Simulation summary

With GGA-PBEsol, we obtain for GdGaO3 (R-3c) (on the lattice of GdAlO3) a total magnetic moment per atom of 1.40 μB per atom. Calculations on Sc6In4GaSn (I4/mmm) with LDA (remark: doubtful: it includes the strain energy of another functional's geometry) yield a ΔH_mix relative to Sc3In2Ga (P4/mmm) and Sc3In2Sn (P4/mmm) of -0.014 meV per atom. With HSE06, we obtain for Ti3TaSn2 (P-3m1) an incompressibility of 141 GPa. With GGA-PBEsol, we obtain for Sc3In3Ga2N8 (P2/m) (+1.2% biaxial strain in the (010) plane) a volume per atom of 11.5 Å^3/atom. Calculations on RhCu2Al (P4/mmm) with MACE-MPA-0 (machine-learned potential) (remark: without LO-TO splitting) yield a maximum zone-center phonon frequency (no LO-TO splitting) of 285 cm-1. Calculations on Au6LiAg (Cmmm) (+0.75% uniaxial strain along [010]) with HSE06 yield a N(E) within ~0.2 eV of EF of 0.235 states/eV per atom, a strain energy of 0.172 meV per atom and an applied uniaxial stress (σ > 0 for tension) of 0.339 GPa. Calculations on LiGaH (R-3m) with LDA yield a theoretical direct band gap of 0.347 eV. With HSE06, we obtain for Sc2S (P-3m1) (+3.6% uniaxial strain along [1-100], other dimensions held) a min. optical phonon freq. at Γ (imag. as negative) of 167.4 cm-1. Calculations on Mg2Y3Sc (P4/mmm) (+1.5% uniaxial strain along [100]) with PET-OMAD-S (machine-learned potential) yield a strain energy of 0.273 meV per atom and an applied uniaxial stress (σ > 0 for tension) of 0.249 GPa. Calculations on In3GaAlN5 (R3m) (+1.5% biaxial strain in the (10-10) plane) with r²SCAN yield a strain energy of 5.570 meV per atom and a mean in-plane stress (negative in compression) of 4.304 GPa. With BEEF-vdW, we obtain for Cs2Cu2Cl2IBr (Amm2) a ΔH_mix relative to CsCuClBr (Cmcm) and CsCuClI (Cmcm) of 4.008 meV per atom. With PET-MAD-S 1.6+D3(BJ) (machine-learned potential), we obtain for Ba2AgSb (Fm-3m) a volume per atom of 35.3 Å^3/atom.